ωB97X-D3(BJ) run on gaseous SbCl3(py), name: trichloro(pyridine)antimony finished: ∠(Cl–Sb–N)_max = 170 degrees